an isolated pair of neutral In and Sb atoms (lowest electronic state found, relative to the separate atoms) was studied in scalar-relativistic LDA (remark: not checked against measurements), where its pair interaction energy at an interatomic distance of 0.8 Å equals 700.3 eV, its pair interaction energy at an interatomic distance of 0.9 Å equals 446.3 eV, its pair interaction energy at an interatomic distance of 1 Å equals 282.8 eV, its pair interaction energy at an interatomic distance of 1.1 Å equals 178.6 eV, its pair interaction energy at an interatomic distance of 1.2 Å equals 113.2 eV and its pair interaction energy at an interatomic distance of 1.3 Å equals 72.22 eV.
CHF₃ adsorbed on Ru(0001) bearing a monolayer H overlayer in fcc hollows (associative (non-dissociative) adsorption at 0.99 nm⁻²) was studied in r2SCAN+rVV10, where its minimum non-bonding separation of adsorbate H from surface Ru equals 3.27 Å, its largest adsorption-induced change in C-F bond length equals 0.003 Å and its largest adsorption-induced change in C-H bond length equals 0.002 Å.
A surface Ti atom (bonded to 5 N, and to F of the adsorbate; 0.1 Å above the adsorbate-free surface's top heavy atom) beside reacted hexafluoroacetylacetone (enol) (split into C5H2F5O2 (on Ti) and F (on Ti)) on clean TiN(100) (areal coverage of 0.86 per square nanometer) was studied in r2SCAN ΔSCF on r2SCAN+rVV10 geometries (remark: its lab check passed, but had no case like this; its calibration, in a metal, may not carry over; other products may be lower), where its binding energy of the Ti 2p3/2 photoemission line (zero at the Fermi level, calibrated using one measured line) equals 455.62 eV.
A B atom (in B2H5; bonded to 4 H and B) of the adsorbed product of the step Si-H* + B2H6 → Si-B2H5* + H2 on Si(100)-(2×1), with one H on each dimer atom (coverage 0.85 per nm²) was studied in PBEsol ΔSCF on r2SCAN+rVV10 geometries (remark: its lab check passed, but had no case like this; the product may have lower forms; less sure, as electrons probably drifted into a level that the hole pulls down), where its boron 1s ionisation energy referred to the adsorbate-free surface's vacuum level after calibration against a single measured line equals 194.81 eV.
An As-on-N substitution (AsN) in beta-Si₃N₄ (orientational average, charge state +2 on the 6h N site, relaxed to As_i–V_N-like geometry, electron-phonon scattering not included) was studied in r2SCAN + T-matrix and Boltzmann transport (remark: this method missed its lab check on dopants that give free carriers; the defect's scattering is probably a little low; this method makes the pure crystal's conductivity far too high; a defect's relative effect may be much too large), where its number density of defects degrading the 300 K lattice thermal conductivity by 10% equals 1.5e+18 cm^-3 and its number density of defects degrading the 300 K lattice thermal conductivity by 50% equals 2.4e+19 cm^-3.
the gas-phase electron-impact dissociative ionization AsCl₂(NCO) + e⁻ → Cl⁺ + AsCl(NCO) + 2e⁻ was studied in r2SCAN-D4//ωB97X-D3(BJ) (remark: not checked against measurements), where its 0 K thermochemical threshold energy equals 16.21 eV.
a 4-atom Mo cluster on the bare RuAl(110) surface (not reacted with the substrate) was studied in r2SCAN+rVV10 (remark: this method missed its lab check; the slab's magnetism may be an artefact), where its energy of the heaped or upright form less the flat-lying form equals 1.84 eV.
Within HSE06 + Boltzmann transport with a constant mean free path, L12 NbRh₃ (r2SCAN-optimized geometry) (remark: the same calculation in r2SCAN missed its lab check) is found to have a 295 K ordinary Hall coeff. (low field, − for electrons, + for holes) of 1.10 ×10⁻¹⁰ m³/C.